Hf2Ti3Ge4 in P21/c, #14; r2SCAN meta-GGA; Hf 5d electron count per atom (filled states) 3.2; occupied Hf 5d band centre relative to EF -2.36 eV; Ti 3d electron count per atom (filled states) 3.0; occupied Ti 3d band centre relative to EF -1.62 eV; Ge 4s electron count per atom (filled states) 1.3; occupied Ge 4s band centre relative to EF -9.24 eV
Nb2Pd5Pt5 in C2/m, #12; r2SCAN meta-GGA; Nb 4d electron count per atom (filled states) 3.9; occupied Nb 4d band centre relative to EF -3.58 eV; Pd 4d electron count per atom (filled states) 9.2; occupied Pd 4d band centre relative to EF -3.07 eV; Pt 5d electron count per atom (filled states) 8.9; occupied Pt 5d band centre relative to EF -3.59 eV
paramontroseite VO2 in Pnma; r2SCAN+U; V 3d electron count per atom (filled states) 2.9; occupied V 3d band centre relative to EF -3.93 eV; O 2p electron count per atom (filled states) 4.8; occupied O 2p band centre relative to EF -4.40 eV
TaNbVW in Pmmm; r2SCAN meta-GGA; W 5d electron count per atom (filled states) 5.0; occupied W 5d band centre relative to EF -2.09 eV
PdGe (palladium monogermanide) in P63/mmc, #194; r2SCAN meta-GGA; Pd 4d electron count per atom (filled states) 9.2; occupied Pd 4d band centre relative to EF -3.75 eV; Ge 4s electron count per atom (filled states) 1.5; occupied Ge 4s band centre relative to EF -8.78 eV; Ge 4p electron count per atom (filled states) 2.6; occupied Ge 4p band centre relative to EF -3.48 eV
CaLa2Sn9 in P4/mmm, #123; r2SCAN meta-GGA; La 5d electron count per atom (filled states) 2.4; occupied La 5d band centre relative to EF -2.95 eV; La 4f electron count per atom (filled states) 0.2; occupied La 4f band centre relative to EF -1.25 eV; Sn 5s electron count per atom (filled states) 1.6; occupied Sn 5s band centre relative to EF -7.04 eV
CaBi(BO3)2 in R-3, #148; r2SCAN meta-GGA; Bi 6s electron count per atom (filled states) 1.6; centre of gravity of the occupied Bi 6s states with respect to the top of the valence band -8.76 eV; Bi 6p electron count per atom (filled states) 1.2; centre of gravity of the occupied Bi 6p states with respect to the top of the valence band -5.19 eV; B 2p electron count per atom (filled states) 1.0; centre of gravity of the occupied B 2p states with respect to the top of the valence band -5.07 eV
KCdFe2Br8 in C2/m, #12; r2SCAN+U+rVV10; Br 4p electron count per atom (filled states) 5.6; occupied Br 4p band centre relative to EF -2.40 eV
FrYbI3 in Cmcm; r2SCAN+rVV10; Yb 5d electron count per atom (filled states) 1.5; Yb 4f electron count per atom (filled states) 14; centre of gravity of the occupied Yb 4f states with respect to the top of the valence band -0.05 eV; I 5p electron count per atom (filled states) 5.4; centre of gravity of the occupied I 5p states with respect to the top of the valence band -4.25 eV
ScPd14Ga in P4/mmm, #123; r2SCAN meta-GGA; Sc 3d electron count per atom (filled states) 1.6; occupied Sc 3d band centre relative to EF -2.84 eV; Pd 4d electron count per atom (filled states) 9.3; occupied Pd 4d band centre relative to EF -2.59 eV; Ga 4s electron count per atom (filled states) 1.2; occupied Ga 4s band centre relative to EF -7.00 eV
KMgRhCl6 in P312, #149; r2SCAN+rVV10; K 3p electron count per atom (filled states) 6.0; centre of gravity of the occupied K 3p states with respect to the top of the valence band -12.12 eV; Rh 4d electron count per atom (filled states) 7.6; centre of gravity of the occupied Rh 4d states with respect to the top of the valence band -1.95 eV; Cl 3p electron count per atom (filled states) 5.5; centre of gravity of the occupied Cl 3p states with respect to the top of the valence band -2.52 eV
Ba2Ag3In5 in Ibam, #72; r2SCAN meta-GGA; Ba 5p electron count per atom (filled states) 6.0; occupied Ba 5p band centre relative to EF -13.77 eV; Ag 4d electron count per atom (filled states) 9.8; occupied Ag 4d band centre relative to EF -4.94 eV; In 5s electron count per atom (filled states) 1.3; occupied In 5s band centre relative to EF -5.34 eV
Ba2FeAs2O6 in C2/m, #12; r2SCAN+U; As 4p electron count per atom (filled states) 1.8; centre of gravity of the occupied As 4p states with respect to the top of the valence band -4.63 eV; O 2p electron count per atom (filled states) 5.1; centre of gravity of the occupied O 2p states with respect to the top of the valence band -3.45 eV
Y2Pd3Cu2 in C2/m; r2SCAN meta-GGA; Y 4d electron count per atom (filled states) 1.9; occupied Y 4d band centre relative to EF -2.74 eV; Pd 4d electron count per atom (filled states) 9.4; occupied Pd 4d band centre relative to EF -3.24 eV; Cu 3d electron count per atom (filled states) 9.7; occupied Cu 3d band centre relative to EF -2.91 eV
LaYIn2 in Pmmm, #47; r2SCAN meta-GGA; In 5s electron count per atom (filled states) 1.2; occupied In 5s band centre relative to EF -5.60 eV; In 5p electron count per atom (filled states) 2.1; occupied In 5p band centre relative to EF -1.88 eV
La4GeAsN in Cmcm, #63; r2SCAN+rVV10; La 5d electron count per atom (filled states) 1.8; occupied La 5d band centre relative to EF -2.31 eV; La 4f electron count per atom (filled states) 0.2; occupied La 4f band centre relative to EF -2.02 eV; Ge 4s electron count per atom (filled states) 1.4; occupied Ge 4s band centre relative to EF -7.91 eV
Cs2SrPbF6 in Fm-3m, #225; r2SCAN meta-GGA; F 2p electron count per atom (filled states) 5.7; centre of gravity of the occupied F 2p states with respect to the top of the valence band -2.59 eV
LaNiRhSnP in P4/nmm, #129; r2SCAN meta-GGA; La 5d electron count per atom (filled states) 2.3; occupied La 5d band centre relative to EF -2.87 eV; La 4f electron count per atom (filled states) 0.2; occupied La 4f band centre relative to EF -2.10 eV; Ni 3d electron count per atom (filled states) 8.9; occupied Ni 3d band centre relative to EF -2.04 eV
BaH2Te2O8 in P21/c; r2SCAN meta-GGA; Ba 5p electron count per atom (filled states) 5.9; centre of gravity of the occupied Ba 5p states with respect to the top of the valence band -9.82 eV; H 1s electron count per atom (filled states) 0.3; centre of gravity of the occupied H 1s states with respect to the top of the valence band -6.09 eV; Te 5s electron count per atom (filled states) 0.7; centre of gravity of the occupied Te 5s states with respect to the top of the valence band -9.62 eV
La2Pd4AgAl3 in P-4m2, #115; r2SCAN meta-GGA; La 5d electron count per atom (filled states) 2.0; occupied La 5d band centre relative to EF -2.43 eV; La 4f electron count per atom (filled states) 0.2; occupied La 4f band centre relative to EF -1.97 eV; Pd 4d electron count per atom (filled states) 9.3; occupied Pd 4d band centre relative to EF -3.49 eV
Sc2VAuN in P4/mmm; r2SCAN meta-GGA; N 2p electron count per atom (filled states) 4.2; occupied N 2p band centre relative to EF -5.04 eV
Hf2Ni2Ga in Cmmm; r2SCAN meta-GGA; Hf 5d electron count per atom (filled states) 3.1; occupied Hf 5d band centre relative to EF -2.57 eV; Ni 3d electron count per atom (filled states) 8.8; occupied Ni 3d band centre relative to EF -2.47 eV; Ga 4s electron count per atom (filled states) 1.2; occupied Ga 4s band centre relative to EF -6.81 eV
PrPd2Ge in Pnma, #62; r2SCAN meta-GGA; Pr 5d electron count per atom (filled states) 2.1; occupied Pr 5d band centre relative to EF -2.75 eV; Pd 4d electron count per atom (filled states) 9.3; occupied Pd 4d band centre relative to EF -3.41 eV; Ge 4s electron count per atom (filled states) 1.4; occupied Ge 4s band centre relative to EF -9.24 eV
Ti2PdN in R3m; r2SCAN meta-GGA; Ti 3d electron count per atom (filled states) 2.7; occupied Ti 3d band centre relative to EF -2.56 eV; Pd 4d electron count per atom (filled states) 9.2; occupied Pd 4d band centre relative to EF -3.39 eV; N 2p electron count per atom (filled states) 4.1; occupied N 2p band centre relative to EF -5.64 eV
ZnMoN2 in P63/mmc, #194; r2SCAN meta-GGA; Zn 3d electron count per atom (filled states) 10; centre of gravity of the occupied Zn 3d states with respect to the top of the valence band -7.48 eV; Mo 4d electron count per atom (filled states) 4.3; centre of gravity of the occupied Mo 4d states with respect to the top of the valence band -4.27 eV; N 2p electron count per atom (filled states) 4.3; centre of gravity of the occupied N 2p states with respect to the top of the valence band -5.02 eV
NaCoGaF6 in P-31c, #163; r2SCAN+U; F 2p electron count per atom (filled states) 5.6; centre of gravity of the occupied F 2p states with respect to the top of the valence band -3.69 eV
Sc4Ag2InGa in R-3m; r2SCAN meta-GGA; In 5p electron count per atom (filled states) 3.0; occupied In 5p band centre relative to EF -2.26 eV; Ga 4s electron count per atom (filled states) 1.3; occupied Ga 4s band centre relative to EF -6.52 eV; Ga 4p electron count per atom (filled states) 3.0; occupied Ga 4p band centre relative to EF -2.11 eV
CaHf(PO4)2 in C2/m; r2SCAN meta-GGA; Hf 5d electron count per atom (filled states) 1.7; centre of gravity of the occupied Hf 5d states with respect to the top of the valence band -4.29 eV; P 3p electron count per atom (filled states) 1.0; centre of gravity of the occupied P 3p states with respect to the top of the valence band -5.07 eV; O 2p electron count per atom (filled states) 5.0; centre of gravity of the occupied O 2p states with respect to the top of the valence band -2.83 eV
BaRu2Ga9 in P6/mmm, #191; r2SCAN meta-GGA; Ga 4p electron count per atom (filled states) 2.0; occupied Ga 4p band centre relative to EF -3.32 eV
Y2SbP in R-3m, #166; r2SCAN+rVV10; Y 4d electron count per atom (filled states) 2.0; Sb 5s electron count per atom (filled states) 1.5; occupied Sb 5s band centre relative to EF -8.96 eV; Sb 5p electron count per atom (filled states) 3.9; occupied Sb 5p band centre relative to EF -2.04 eV; P 3p electron count per atom (filled states) 4.0
Cs3LaF6 in C2/m, #12; r2SCAN meta-GGA; Cs 5p electron count per atom (filled states) 5.9; centre of gravity of the occupied Cs 5p states with respect to the top of the valence band -4.83 eV; La 5d electron count per atom (filled states) 1.0; centre of gravity of the occupied La 5d states with respect to the top of the valence band -1.26 eV; La 4f electron count per atom (filled states) 0.2; centre of gravity of the occupied La 4f states with respect to the top of the valence band -0.55 eV
Ba2Cu5Al5 in Amm2, #38; r2SCAN meta-GGA; Ba 5p electron count per atom (filled states) 6.0; occupied Ba 5p band centre relative to EF -13.69 eV; Cu 3d electron count per atom (filled states) 9.8; occupied Cu 3d band centre relative to EF -3.27 eV; Al 3p electron count per atom (filled states) 2.8; occupied Al 3p band centre relative to EF -3.06 eV